When intermetallic Ni5Zn3Ga2 (C2/m) is calculated with r2SCAN, the E_f is -0.3 eV/atom.
When ordered Mg0.25Cd0.5Zn0.25GeN2 (P1) is calculated with HSE06+D3, the E_f is -0.3 eV/atom.
We ran r2SCAN on magnesium ruthenium zinc silicide (MgRu16Zn2Si) (C2/m) and found that its E_f is 0.0 eV/atom.
We ran r2SCAN on palladium silver selenide (PdAg2Se) (Cmcm) and found that its E_f is -0.2 eV/atom.
We ran r2SCAN+U on iron chromium oxide (FeCrO3) (R32) and found that its E_f is -2.0 eV/atom.
When intermetallic FrSm63 (Fm-3m) is calculated with PBEsol, the E_f is 0.0 eV/atom.
When thallium yttrium nitride (TlY7N7) (P4/mmm) is calculated with r2SCAN, the E_f is -1.7 eV/atom.
We ran r2SCAN+rVV10 on vanadium arsenide (VAs) (P63/mmc) and found that its E_f is -0.6 eV/atom.
We ran r2SCAN on lithium barium magnesium oxide (Li6Ba2MgO6) (R-3) and found that its E_f is -2.2 eV/atom.
When silicon dioxide (SiO2) (Ia-3) is calculated with r2SCAN, the E_f is -3.0 eV/atom. In the lab, SiO2 (alpha, P3121) shows a formation enthalpy of -910.94 kJ/mol (298 K).
We ran r2SCAN on Fe7Co16BeSn7P (I4mm) and found that its E_f is -0.1 eV/atom.
When barium imide (BaNH) (Pnna) is calculated with HSE06, the E_f is -0.6 eV/atom. In the lab, BaNH (Fm-3m) shows a formation enthalpy of -53.8 kcal/mol (298 K).
We ran r2SCAN+rVV10 on Y2Th4SnSe12 (Pm) and found that its E_f is -1.9 eV/atom.
We ran r2SCANh on Ag24TeS7Br8 (P-1) (no spin) and found that its E_f is -0.3 eV/atom.
We ran r2SCAN on intermetallic ScCo2In (Pmma) and found that its E_f is -0.3 eV/atom.
When nickel aluminum oxide (NiAl2O4) (Imma) is calculated with r2SCAN, the E_f is -2.7 eV/atom. Measurements on NiAl2O4 (Fd-3m) find a formation enthalpy of -459.25 kcal/mol, or -2.845 eV/atom (298 K).